Computed values

* pristine Ru(0001), O atom (bonded to O, and to Ru of the surface) of intact adsorbed O2, at a coverage of 0.99/nm²: r2SCAN on r2SCAN+rVV10 geometries (remark: at best metastable, as a reacted form is lower) Bader charge on O in the ground state -0.42 e, atoms-in-molecules (AIM) charge on O with the core vacancy present and its charge counted -0.35 e, core-hole-induced increase in the adsorbate's Bader electron count (overestimates CT) 0.85